First-principles data

| Crystal | Space group | Case | Theory | Remark | Result |
|---|---|---|---|---|---|
| bare GaN(10-10) | - | ordered monolayer of the thiol C7H8S (R-SH → RS* + H*, R = benzyl, H* on a surface anion), 3.04 molecules per nm², 1 per cell | rev-vdW-DF2 | - | mean molecule–substrate bond count 2 per molecule; average length of the bonds between the molecule's sulfur and surface gallium 2.50 angstrom |
| GeSe in the amorphous state | - | reaction Ge-Se + NH3 → Ge-NH2 + H-Se of one molecule with one Ge-Se bond, lowest located in a site search for this bond type | r²SCAN on r²SCAN+rVV10 geometries | barely checked against measurements; a learned potential made the glass; probably about 0.2 eV too low, to judge by coupled cluster on molecules | energy of the transition state with respect to the separated reactants (free molecule and glass) 1.30 eV |
| one Nb atom on free-standing monolayer 1T-SnS2 with two S vacancies, one in each face and as close as they can be | - | - | r²SCAN+rVV10 | this method missed its lab check; a lower state that displaces an atom of the sheet isn't counted | binding strength at the deepest site, measured from the isolated atom (positive if bound) 6.78 eV; relative energy of the deepest site (zero: Nb atom in its bulk) -0.01 eV; lowest-energy-site energy with respect to an adatom on the pristine monolayer -1.35 eV |
| polar orthorhombic HfO2 with Sn substituting for 6.25% of the cations | - | film orientation (111), biaxial strain -2%, one Hf30Sn2O64 SQS, switching path: uniform, via Pbcm, oxygen through the cation planes | HSE06 on r²SCAN+rVV10 geometries | not checked against measurements | ferroelectric switching barrier 174.2 meV per formula unit |
| a single W adatom on Al(111) with Mn in a quarter of its top layer | - | - | DFT-PBEsol | the adatom is metastable, as it's lower once it enters or rearranges the surface; the adatom is partly embedded, or the surface buckles under it; the added element's arrangement is assumed | closest Mn separation at the energetically most favourable adsorption site 2.19 angstrom; adatom height at the lowest-energy site, relative to the outermost atom of the clean surface 0.84 angstrom; Bader charge at the most stable site -1.75 e; abs(ms) of the adatom from Hirshfeld partitioning, lowest-energy adsorption site 0.45 μB |
| surface reaction SiFCH3_ads → CH3_ads + SiF_ads over Pt(111) | - | - | r²SCAN+rVV10//rev-vdW-DF2 | the same calculation in rev-vdW-DF2 missed its lab check | forward activation barrier from the adsorbed reactant 0.45 eV |
| MgZnO2 (Pmc21) with Ga on 3.12% of the Zn sites (6.6×10²⁰ cm⁻³) | - | ordered alloy, periodic array of neutral dopants, at the undoped r2SCAN lattice, no spin-orbit coupling | TASK on r²SCAN geometries | not checked against measurements | number of conduction-band electrons per donor 1 |
| cubic Al8SbAs7 | F-43m | N(As) center, ordered alloy, 24g site, 4 Al neighbours at a mean 2.47 Å | DFT-HSE06 | - | nearest-neighbour N–Al distance, charge state 0 2.02 angstrom; off-center displacement of N (charge state 0) 0.01 angstrom |
| zircon-type ZrSiO4 | - | (Y(Zr)–P(Si)) defect complex, charge +1, spin 1/2, about Cs symmetry, nucleus: Zr with 8 O at 2.06 to 2.28 Å, 2.28 Å from the atom with the most spin | PBEsol on HSE06 geometries | the isotropic part is numerically unsure by about 3 MHz; the isotropic part lacks core polarization | ⁹¹Zr isotropic hyperfine coupling constant 3.55 MHz |
| monoclinic Ga2O3 | - | (Zn(Ga)–Li(Ga)) defect complex, energetically preferred configuration in each charge state | DD-r²SCAN | the supercell may bias an open shell's anisotropy; not checked against measurements | dE_f/dε for biaxial strain in the (001) plane, tension positive, q = 0 -248 meV/%; formation energy change per unit tensile strain under [100] uniaxial stress, defect charge 0 -163 meV/% |
| AbC BcA-stacked HfSSe/SnS2 heterobilayer with HfSSe on top, ordered Se-Hf-S from the bottom | - | stacking written from the bottom layer up, anion sites capitalized, lattice mismatch fully accommodated by strain | HSE06 on r²SCAN+rVV10 geometries | not checked against measurements | Γ-point valence band edge referenced to the upper vacuum level -6.292 eV; VBM weight on layer 1 from the bottom 0.00 %; VBM weight on layer 2 from the bottom 100 %; E_CBM(M) − E_vac (top side) -4.958 eV; layer 1 character of the conduction-band minimum (bottom layer = 1) 62 %; layer 2 character of the conduction-band minimum (bottom layer = 1) 38 % |
| diamond (C) | - | (Sn(C)–Mg(C)) defect complex, charge -1, spin 1/2, about C1 symmetry, nucleus: C with 3 C at 1.49 to 1.53 Å and 1 Mg at 2.00 Å, 2.14 Å from the atom with the most spin | r²SCAN on HSE06 geometries | - | Voronoi spin population of the atom 0.291 electrons |